Simulation summary

Task: estimate the r2SCAN result for trigonal dizirconium carbide [P-31m, no. 162].
Answer: ρ_calc 6.324 g/cm3, average nearest-neighbor distance ⟨dNN⟩ 2.322 Å, unit cell dimension a 5.738 Å, lattice parameter c 5.371 Å and average of the 3 shortest interatomic distances from the Zr site 2.330 Å

Task: estimate the r2SCAN result for YCu4Zn2 [I4/mmm].
Answer: ρ_calc 7.787 g/cm3, average nearest-neighbor distance ⟨dNN⟩ 2.493 Å, unit cell dimension a 6.394 Å, lattice parameter c 4.943 Å and average of the 10 shortest interatomic distances from the Zn site 2.601 Å

Task: estimate the r2SCAN result for ZrNbRuC [P-6m2].
Answer: ρ_calc 8.444 g/cm3, average nearest-neighbor distance ⟨dNN⟩ 2.364 Å, unit cell dimension a 3.146 Å, lattice parameter c 13.64 Å and average of the 12 shortest interatomic distances from the Ru site 2.956 Å

Q: What does r2SCAN give for SrLaAg2As2 [P-3m1]?
A: The ρ_calc is 6.689 g/cm3, the average nearest-neighbor distance ⟨dNN⟩ is 2.829 Å, the unit cell dimension a is 4.488 Å, the lattice parameter c is 8.427 Å and the average of the 3 shortest interatomic distances from the As site is 2.595 Å.

Task: estimate the PBEsol result for monoclinic InCu [C2/m, no. 12].
Answer: ρ_calc 8.527 g/cm3, average nearest-neighbor distance ⟨dNN⟩ 2.634 Å, unit cell dimension a 8.633 Å, lattice constant b 3.336 Å, lattice parameter c 6.093 Å and conventional unit-cell parameter β 127.6 deg

Task: estimate the HSE06 result for monoclinic HgCd3MgSeTe4 [Cm, no. 8].
Answer: ρ_calc 5.669 g/cm3, average nearest-neighbor distance ⟨dNN⟩ 2.754 Å, unit cell dimension a 23.76 Å, lattice constant b 4.578 Å, lattice parameter c 6.444 Å and conventional unit-cell parameter β 105.7 deg

Task: estimate the r²SCAN+D3(BJ) result for V4SeS7 [R3m].
Answer: ρ_calc 3.859 g/cm3, average nearest-neighbor distance ⟨dNN⟩ 2.341 Å, unit cell dimension a 6.514 Å, lattice parameter c 17.82 Å, Se–neighbour distance averaged over the 3 closest atoms 2.515 Å and S–neighbour distance averaged over the 3 closest atoms 2.350 Å

Q: What does r2SCAN give for Zn3Sn3SbP5 [Cm]?
A: The ρ_calc is 4.790 g/cm3, the average nearest-neighbor distance ⟨dNN⟩ is 2.432 Å, the unit cell dimension a is 7.073 Å, the lattice constant b is 12.27 Å, the lattice parameter c is 7.028 Å and the conventional unit-cell parameter β is 109.5 deg.

Q: What does HSE06 give for orthorhombic ZnPbS2 [Pmn21, no. 31]?
A: The ρ_calc is 5.357 g/cm3, the average nearest-neighbor distance ⟨dNN⟩ is 2.422 Å, the unit cell dimension a is 3.950 Å, the lattice constant b is 10.28 Å, the lattice parameter c is 5.140 Å and the average of the 4 shortest interatomic distances from the Pb site is 2.968 Å.

Task: estimate the r2SCAN result for rhombohedral ordered Cd0.5Hg0.5Te [R3m, no. 160].
Answer: ρ_calc 6.669 g/cm3, average nearest-neighbor distance ⟨dNN⟩ 2.841 Å, unit cell dimension a 4.646 Å, lattice parameter c 22.71 Å and average of the 4 shortest interatomic distances from the Te site 2.843 Å

Task: estimate the r2SCAN result for orthorhombic Ba2S3 [Cmc21, no. 36].
Answer: ρ_calc 4.114 g/cm3, average nearest-neighbor distance ⟨dNN⟩ 2.733 Å, unit cell dimension a 8.247 Å, lattice constant b 8.935 Å, lattice parameter c 8.126 Å and mean nearest-neighbour (NN) separation for sulfur 2.502 Å
As measured, Ba2S3 (I41md) has a density of 4.13 g/cm³ (single crystal, X-ray density, X-ray diffraction).

Q: What does r2SCAN give for monoclinic InAcTe2 [P21/m, no. 11]?
A: The ρ_calc is 7.222 g/cm3, the average nearest-neighbor distance ⟨dNN⟩ is 3.125 Å, the unit cell dimension a is 6.603 Å, the lattice constant b is 4.834 Å, the lattice parameter c is 9.160 Å and the conventional unit-cell parameter β is 110.1 deg.

Q: What does r2SCAN give for sodium chloride (+2.4% (110) biaxial strain)?
A: The ρ_calc is 2.157 g/cm3, the average nearest-neighbor distance ⟨dNN⟩ is 2.806 Å, the shortest Cl–neighbor distance in the first coordination shell is 2.806 Å, the largest Cl–ligand distance in the first coordination shell is 2.860 Å and the strain perpendicular to the (110) plane is -1.526 %.
Experimentally, unstrained NaCl (rock salt, Fm-3m) has a density of 2.17 g/cm³.

Task: estimate the PBEsol result for KBaRu2O6 [Pmmm].
Answer: ρ_calc 6.527 g/cm3, unit cell dimension a 3.912 Å, lattice constant b 3.935 Å, lattice parameter c 7.842 Å and average of the 6 shortest interatomic distances from the Ru site 1.963 Å

Task: estimate the r2SCAN result for tetragonal Ni5Fe4 [I4/mmm, no. 139].
Answer: ρ_calc 8.533 g/cm3, average nearest-neighbor distance ⟨dNN⟩ 2.464 Å, unit cell dimension a 7.622 Å, lattice parameter c 3.462 Å and average of the 12 shortest interatomic distances from the Ni site 2.495 Å

Q: What does r2SCAN give for orthorhombic MgSb2 [Pna21, no. 33]?
A: The ρ_calc is 4.107 g/cm3, the average nearest-neighbor distance ⟨dNN⟩ is 2.805 Å, the unit cell dimension a is 11.19 Å, the lattice constant b is 6.193 Å, the lattice parameter c is 6.248 Å and the average of the 2 shortest interatomic distances from the Sb site is 2.814 Å.

Q: What does r2SCAN give for tetragonal MgSr2NSb [P4/mmm, no. 123]?
A: The ρ_calc is 4.591 g/cm3, the average nearest-neighbor distance ⟨dNN⟩ is 2.606 Å, the Sr–neighbour distance averaged over the 2 closest atoms is 2.652 Å and the Mg–neighbour distance averaged over the 2 closest atoms is 2.155 Å.

Task: estimate the r2SCAN result for LiNa2BiBr6 [R3].
Answer: ρ_calc 3.932 g/cm3, average nearest-neighbor distance ⟨dNN⟩ 2.835 Å, unit cell dimension a 7.150 Å, lattice parameter c 21.21 Å and average of the 6 shortest interatomic distances from the Li site 2.815 Å

Q: What does r2SCAN give for cubic CdAgCa2 [Fm-3m, no. 225]?
A: The ρ_calc is 4.719 g/cm3, the average nearest-neighbor distance ⟨dNN⟩ is 3.250 Å, the unit cell dimension a is 7.506 Å and the average of the 8 shortest interatomic distances from the Cd site is 3.250 Å.

Task: estimate the r2SCAN result for orthorhombic MoGeSi [Cmmm, no. 65].
Answer: ρ_calc 7.666 g/cm3, average nearest-neighbor distance ⟨dNN⟩ 2.617 Å, unit cell dimension a 4.616 Å, lattice constant b 8.003 Å, lattice parameter c 4.613 Å and average of the 10 shortest interatomic distances from the Mo site 2.659 Å

Task: estimate the r2SCAN result for hexagonal WRuP2 [P63/mmc, no. 194].
Answer: ρ_calc 10.07 g/cm3, average nearest-neighbor distance ⟨dNN⟩ 2.416 Å, unit cell dimension a 3.336 Å, lattice parameter c 11.87 Å and average of the 6 shortest interatomic distances from the Ru site 2.402 Å

Task: estimate the r2SCAN result for Ba2PbS3 [P-3m1].
Answer: ρ_calc 5.174 g/cm3, average nearest-neighbor distance ⟨dNN⟩ 3.119 Å, unit cell dimension a 4.450 Å, lattice parameter c 10.82 Å and average of the 6 shortest interatomic distances from the Ba site 3.176 Å

Q: What does r2SCAN give for Ca2PdIn [P4/mmm]?
A: The ρ_calc is 5.049 g/cm3, the average nearest-neighbor distance ⟨dNN⟩ is 3.126 Å, the unit cell dimension a is 3.600 Å, the lattice parameter c is 7.647 Å and the average of the 8 shortest interatomic distances from the Pd site is 3.064 Å.

Q: What does r2SCAN give for trigonal Cu2Pt3 [P-3m1, no. 164]?
A: The ρ_calc is 16.91 g/cm3, the average nearest-neighbor distance ⟨dNN⟩ is 2.639 Å, the unit cell dimension a is 2.709 Å, the lattice parameter c is 11.01 Å and the average of the 12 shortest interatomic distances from the Cu site is 2.676 Å.